First-principles data

intermetallic CrRh2 (space group Cmcm) by LDA (remark: doubtful: it includes the strain energy of another functional's geometry) => energy of formation -0.1 eV per atom
ordered AlP0.8Sb0.2 (space group I-4) by PBEsol => energy of formation -0.5 eV per atom
Ga6Al4P8SbAs (space group Pm) by PET-OMat-S (machine-learned potential) => energy of formation -0.4 eV per atom
In4Sb4SeS3 (space group Cm) by rev-vdW-DF2 => energy of formation -0.3 eV per atom
AlInGa6Te6S2 (space group Cm) by rev-vdW-DF2 => energy of formation -0.4 eV per atom
ScAl3As4S16 (space group I-4) by PBEsol => energy of formation -0.5 eV per atom
intermetallic PtCdAg3 (space group Cm) by HSE06 => energy of formation -0.1 eV per atom
intermetallic ScPtZn (space group P-62m) by r²SCAN+D3(BJ)-ATM => energy of formation -1.0 eV per atom
YWN3 (space group Ama2) by PET-OMat-S+D3(BJ) (machine-learned potential) => energy of formation -1.1 eV per atom
TlGeSbBr6 (space group P312) by r2SCAN => energy of formation -0.8 eV per atom
Ta2NiAl3 (space group P63/mmc) by LDA (remark: doubtful: it includes the strain energy of another functional's geometry) => energy of formation -0.5 eV per atom
intermetallic Ti3MoRh2 (space group P-3m1) by GAM (remark: doubtful: it includes the strain energy of another functional's geometry) => energy of formation -0.5 eV per atom
Cd2GeAs4 (space group Pnma) by r²SCAN+D3(BJ) => energy of formation -0.1 eV per atom
titanium indium bismuth arsenide (Ti15In6BiAs2) (space group Fmmm) by PET-OMAD-S (machine-learned potential) => energy of formation -0.3 eV per atom
RbKBa4Bi2O10 (space group C2/m) by HSE06 => energy of formation -1.9 eV per atom
Y3Pd3Zn2Cd (space group Amm2) by HSE06 (remark: doubtful: it includes the strain energy of another functional's geometry) => energy of formation -0.8 eV per atom
intermetallic MgInBi (space group F-43m) by PBEsol => energy of formation -0.1 eV per atom
ZrClBr2 (space group Cmcm) by vdW-DF2 => energy of formation -1.9 eV per atom
Zn3Si2GeC3S3 (space group P31m) by PBEsol => energy of formation -0.1 eV per atom
tantalum tungsten vanadium carbide (Ta2W2VC5) (space group I4/mmm) by HSE06 (remark: doubtful: it includes the strain energy of another functional's geometry) => energy of formation -0.3 eV per atom
intermetallic La2YNi (space group P4mm) by PET-OMat-S (machine-learned potential) => energy of formation -0.1 eV per atom
HfTiN (space group P3m1) by SOGGA (remark: doubtful: it includes the strain energy of another functional's geometry) => energy of formation -1.4 eV per atom
intermetallic U2Pt2In (space group P4/mbm) by r2SCAN (remark: not the ground state; doubtful: it includes the strain energy of another functional's geometry) => energy of formation -0.8 eV per atom
W2Mo2NbCrC6 (space group Cm) by r2SCAN => energy of formation -0.1 eV per atom